First-principles data

InBAs2 (P-4m2) was studied in r2SCAN, where its K_0 equals 83 GPa.

Nb2S3Se (P-6m2) was studied in GFN1-xTB (tight binding), where its computed bandgap equals 0.00 eV.

Within PBE, Ag2Cu7Sn3 (P3m1) is found to have a computed bandgap of 0.00 eV.

Within PBEsol, Co2Nb (P-3m1) (fixed VCo2 cell) is found to have a D(E_F) of 1.354 states/eV per atom, a ⟨v_F⟩ of 2.893 10⁵ m/s, a spin polarization near the Fermi level of -38.22 % and a maximum site-projected spin moment of 0.961 μB.

Within LDA, CaFeO6SrTa (F-43m) is found to have a net magnetization of 0.42 Bohr magnetons per atom.

Within rev-vdW-DF2, TaPtSe4 (P2/m) is found to have an atomic volume of 22.6 Å³ per atom.

erbium orthovanadate (ErVO4) (I-4m2) was studied in MACE-MPA-0 (machine-learned potential), where its lowest ω_opt(Γ) (< 0 if imaginary) equals -400.1 cm-1.

AlGa3PSb3 (Cm) was studied in PET-MAD-S 1.6 (machine-learned potential), where its lowest ω_opt(Γ) (< 0 if imaginary) equals 50.25 cm-1.